Crystal; Symmetry; Functional; Remark; Mixing energy relative to ZrTiO4 and HfTiO4 in the I-4m2 structure [meV atom⁻¹]
HfZrTi2O8; C222; DFT-PBEsol; doubtful: it includes the strain energy of another functional's geometry; 0.383